Calculated properties

| crystal | case | method | remark | result |
|---|---|---|---|---|
| bare C54-TiSi2(001) | surface Ti atom (bonded to 8 Si, and to Cl of the adsorbate; 0.1 Å above the adsorbate-free surface's top heavy atom; one of 2 alike) beside intact adsorbed TaCl5, coverage 0.64 per nm² | r²SCAN on r²SCAN+rVV10 geometries | the thin slab distorts; the surface is metastable, as it has a lower form; at best metastable, as a reacted form is lower | Bader atomic charge q(Ti) in the electronic ground state 1.31 e; Bader charge on core-ionised Ti, counting the hole's positive charge 0.92 e |
| bare, unpassivated (100) TiN | surface Ti atom (bonded to 5 N, and to F of the adsorbate; 0.2 Å above the adsorbate-free surface's top heavy atom) beside the adsorbed product of the step MoF6 → MoF5* + F*, adsorbate coverage of 0.86 per nm² | r²SCAN on r²SCAN+rVV10 geometries | the program warned about the relaxation's electronic state; may be in another magnetic state; the product may have lower forms | Bader atomic charge q(Ti) in the electronic ground state 2.05 e; m_spin at the Ti site (ground state) 0.00 μB |